Simulation summary

compound & symmetry & system & method & remark & result \\
\hline
Nb$_3$S$_4$ & No. 164 & ultrathin sheet, 1 monolayer & HSE03 & - & work function φ 5.8 eV \\
VWGeSi$_3$ & No. 38 & (010) slab, 4.5 Å thick film & DFT (PBEsol) & - & ⟨d$_{NN}$⟩ 2.485 angstrom; distance between the top and bottom atomic planes of the slab 3.096 angstrom; separation of the closest pair of atoms 2.429 angstrom \\
In$_3$Ga$_2$As$_3$Sb$_2$ & No. 44 & - & DFT (PBEsol) & - & bulk modulus B 53 GPa \\
Mg$_2$ScZn$_9$ & No. 12 & neutral boron interstitial (B$_{i}$), 36 atoms per supercell & DFT (r2SCAN) & - & max. displacement of host atoms 0.544 angstrom \\
ZrTiPd$_2$Cu$_2$Al$_2$ & No. 115 & neutral copper antisite on the palladium site (Cu$_{Pd}$), 32-atom supercell, elemental reference states & r²SCAN+D3(BJ) & doubtful: it includes the strain energy of another functional's geometry & formation energy E$_f$ 1.0 eV \\
MoReS$_9$TeW$_3$ & Cm & - & HSEsol & - & maximum site-projected spin moment 0.724 Bohr magnetons \\
Mo$_3$InS$_3$ & No. 176 & (0001) slab, 4.4 Å thick film & DFT (r2SCAN) & - & ⟨d$_{NN}$⟩ 2.468 angstrom; distance between the top and bottom atomic planes of the slab 2.288 angstrom; separation of the closest pair of atoms 2.411 angstrom \\
MoPd2Ge3 & Pmc21 & - & DFT (r2SCAN) & - & density of states N(E) averaged over approximately E$_F$ ± 0.4 eV 0.294 states/eV per atom \\